DFT results

Formula & Space group & System & Theory & Remark & Result \\
\hline
TiRh2Al3 & - & film with its surfaces parallel to the (110) planes, around 8 Å in thickness, indices relative to the ordered structure's axes & PBEsol & - & a-axis lattice constant 4.152 Å; unit cell dimension b 9.785 Å; average nearest-neighbor distance 2.548 Å; thickness between the outermost atoms 6.480 Å \\
Hf3VAl2C2 & P3m1 & neutral Al vacancy (next to 6 Al and 6 Hf), 32-atom cell & vdW-DF-cx & doubtful & net spin magnetic moment per cell 0.631 μ_B \\
Au2Zn3 & P-3m1 & - & rev-vdW-DF2 & - & electronic density of states near the Fermi level (within about 0.4 eV) 0.332 states/eV per atom \\
MnPt2Cu6 & C2/m & (1 0 0)-oriented surface, film thickness 21.0 Å & PET-OMat-S (machine-learned potential) & not the ground state & surface energy σ 1.70 J/m2 \\
Hf2Zr2TaS10 & P-3m1 & - & MS1 & - & electronic density of states near the Fermi level (within about 0.4 eV) 0.207 states/eV per atom \\
FeAl2 & P4/mmm & point defect Zn_Fe, site fraction 1/8 & PBEsol+SOC & - & electronic density of states near the Fermi level (within about 0.4 eV) 0.540 states/eV per atom; net spin magnetic moment per cell 2.414 μ_B; maximum atom-resolved spin moment 0.897 μ_B; maximum on-site orbital magnetic moment (absolute value) 0.067 μ_B \\
Hf2Nb3C2N3 & C2/m & (1 0 0)-oriented surface, film thickness 13.8 Å & r2SCAN & - & electronic density of states near the Fermi level (within about 0.2 eV) 0.435 states/eV per atom \\
Y8Zn2In & C2/m & - & PET-MAD-S 1.6 (machine-learned potential) & - & VRH shear modulus G 28.08 GPa; VRH-averaged elastic modulus E 70.50 GPa; ν_VRH 0.255; longitudinal wave speed cL in a polycrystal 4.064 km/s; shear sound speed (polycrystalline) 2.329 km/s; θD^el 254.0 K \\
Hg4Zn6SeSTe8 & Cm & - & HSE06 & - & calculated band-gap energy 0.43 eV \\
Ni2CuAl3 & P21/m & point defect v_Cu^{0}, cell size N_atoms = 24 & LDA & - & electronic density of states near the Fermi level (within about 0.4 eV) 0.315 states/eV per atom \\
RbMnVBr6 & P312 & point defect H_i^{0}, cell size N_atoms = 27 & r2SCAN+rVV10 & - & spin polarization around the Fermi energy 100 %; net spin magnetic moment per cell 22 μ_B; maximum atom-resolved spin moment 4.587 μ_B \\
Ag11CuSn3Sb & Pmm2 & Cd substituting for Ag (site 6 of 6), 1 in 22 & HSE12s & - & electronic density of states near the Fermi level (within about 0.4 eV) 0.220 states/eV per atom \\
CsGaBiH & P3m1 & (11-20)-oriented surface, film thickness 11.3 Å & PBEsol & - & surface energy σ 0.34 J/m2 \\
V2MoFe & Fm-3m & point defect Mn_Fe, site fraction 1/8 & vdW-DF2 & doubtful: it includes the strain energy of another functional's geometry & substitutional energy -0.24 eV \\
Li4S3OH4 & Pm & - & HSE06 & - & mean atomic volume 13.4 Å3/atom \\
ScZrAuZn & P4mm & point defect Ta_Zr, site fraction 1/8 & PBEsol & - & a-axis lattice constant 3.281 Å; c-axis length 6.789 Å; average distance from the impurity site to the 14 nearest atoms 3.055 Å; volume change per atom -0.813 % \\
Ca2AsI & P3m1 & point defect Sn_As, doped with 25% tin & LDA & doubtful: the moment doesn't fit the electron count, so bands are partly filled on this k-mesh & calculated largest gap near EF 0.778 eV; calculated occupied-unoccupied gap 0.000 eV \\
Ba4Mg3Ag & P4/mmm & (110) surface, 14.8 Å film & HSE06 & doubtful: it includes the strain energy of another functional's geometry & surface energy σ 0.42 J/m2 \\
La2Rh3ZnP4 & P-4m2 & point defect v_Rh^{0} (5-fold site), cell size N_atoms = 30 & PBEsol & - & electronic density of states near the Fermi level (within about 0.4 eV) 0.369 states/eV per atom \\
S & P32 & point defect Be_S (site 1 of 2), site fraction 1/27 & HSE06+D3(BJ) & - & substitutional energy 0.08 eV \\
Al6AsSb5 & C2 & point defect P_Sb (site 2 of 3), site fraction 1/20 & HSE06 & doubtful: it includes the strain energy of another functional's geometry & substitutional energy -0.52 eV \\
Mg3Co4Si4 & I-43m & point defect Cd_Mg, site fraction 1/12 & HSE06 & - & substitutional energy 0.81 eV \\
BaMgAsH & P3m1 & (11-20)-oriented surface, film thickness 4.5 Å & HSE06 & - & calculated minimum direct band gap 2.347 eV \\
CdPbHg2Zn2S6 & P1 & - & PET-OMAD-S+D3(BJ) (machine-learned potential) & - & formation energy -0.50 eV/atom \\